Simulation summary

Calculations on trigonal Mg4V2O9 [#165] with NEVPT2 yield an E(³T_2) of Ni²⁺ of 1.1 eV, a position of the ³A_2(³F) → ³T_1(³F) band of Ni²⁺ of 1.86 eV and a Ni²⁺ ³A_2 → ³T_1(P) transition energy of 3.43 eV.

With r²SCAN, we obtain for the (100) surface plane of orthorhombic Ca3Mo2O7 [#36] a r2SCAN-calculated energy of nondissociative adsorption of H2 of -0.13 eV.